Crystal & Case & Functional & Remark & avg. ICOHP (Cu–Cu back bonds, intact), before modification, surface Cu binding 1 added I [eV] & Back-bond strength as mean ICOHP after modification, intact Cu–Cu bonds of surface Cu bonded to 1 added I [eV] \\
\hline
I/Cu(100) with 7.9 I atoms nm⁻² adsorbed on the originally clean surface & 1.01 nm² cell & r2SCAN+rVV10 & a rebuilt layer, which a real surface needn't reach; from a provisional projection & -0.88 & -0.84 \\